Simulation summary

wurtzite aluminium nitride [P6₃mc, hexagonal], (Hᵢ–Ti_Al) defect complex, charge +1, spin 1/2, about Cs symmetry, nucleus: Al with 4 N at 1.87 to 1.89 Å, 3.16 Å from the atom with the most spin, mean of 2 alike | PBEsol on HSE06 geometries (remark: this charge is never the stable one; the isotropic part lacks core polarization) | ²⁷Al isotropic hyperfine coupling constant: 14.8 MHz | ²⁷Al anisotropic hyperfine constant b (A∥ = a + 2b): 1.09 MHz
α-aluminum(III) oxide [R3̄c, rhombohedral], point defect Ta_Al, charge -3, spin 1/2, about C1 symmetry, nucleus: Al with 5 O at 1.82 to 2.10 Å, 2.52 Å from the atom with the most spin | PBEsol on HSE06 geometries (remark: this charge is never the stable one; the isotropic part lacks core polarization) | ²⁷Al isotropic hyperfine coupling constant: 92.0 MHz | ²⁷Al anisotropic hyperfine constant b (A∥ = a + 2b): 5.54 MHz